DFT results

| crystal | symmetry | system | theory | result |
|---|---|---|---|---|
| klockmannite copper monoselenide | - | input structure in space group P63/mmc | rev-vdW-DF2 | electronic DOS in a window of about ±0.4 eV centered on the Fermi energy 0.338 states/eV per atom |
| SrNiO2 | Cmcm | spins ferromagnetic | DFT (LDA) | electronic DOS in a window of about ±0.4 eV centered on the Fermi energy 0.441 states/eV per atom; spin polarisation in the vicinity of the Fermi level -18.89 %; largest local spin magnetic moment μ$_{spin}$ 0.275 Bohr magnetons |
| intermetallic Fe$_{3}$Co$_{4}$Ni$_{2}$Sn$_{3}$ | P$\bar{3}$m1 | - | DFT (PBEsol) | electronic DOS in a window of about ±0.4 eV centered on the Fermi energy 0.953 states/eV per atom; spin polarisation in the vicinity of the Fermi level -54.48 %; largest local spin magnetic moment μ$_{spin}$ 2.904 Bohr magnetons |
| TiMo$_{2}$SnS$_{8}$ (titanium molybdenum tin sulfide) | C2/m | +2.25% uniaxial deformation along [100] | DFT (r2SCAN) | electronic DOS in a window of about ±0.4 eV centered on the Fermi energy 0.463 states/eV per atom |